Calculated properties

Compound, Symmetry, Functional, Electron population outside the atomic regions per formula unit
Mg6GaAl, Amm2, r²SCAN, 2.22